hexagonal MoSi2(10-11), Si-terminated, with one Si at 4.5 Å depth replaced by O, structural relaxation displaces oxygen from the site / rev-vdW-DF2 / nearest-neighbor O–Mo distance 2.20 Å
hydroxylated α-cristobalite SiO2(101) (single silanols, 4.9 OH/nm²), band of the O-H stretch of OH bonded to Al and Hf (one mode per cell) at the reacting site after the step Hf-O-H* + AlMe3 → Hf-O-AlMe2* + CH4 (earlier: HfCl4 binds at O-H and loses Cl as HCl, then H2O replaces the grafted group's Cl with OH, releasing HCl (three times)), 1.6 nm² per periodic cell / rev-vdW-DF2 (remark: the product may have lower forms) / average bond length for the stretching mode 0.968 Å